{"formula": "amorphous InGaZnO4", "case": "Ga atom (bonded to 4 O and 1 H; to 5 O without the defect; 1.82 Å from the defect) at an O vacancy holding two H (charge 0; as two H on metals; the missing O was bonded to 1 In and 2 Ga; nearest metals Ga at 2.0 Å, Ga at 2.0 Å, In at 2.4 Å, Zn at 2.9 Å and Zn at 3.0 Å)", "xc": "LAK on r2SCAN geometries", "remark": "such values missed their lab check; a learned potential made the glass", "gallium-71 quadrupolar coupling C_Q [MHz]": 15.8}